crystal & symmetry & method & bulk modulus B$_{0}$ [GPa] \\
\hline
Li$_{3}$Mg & Fm$\bar{3}$m & PET-OMat-S (machine-learned potential) & 18 \\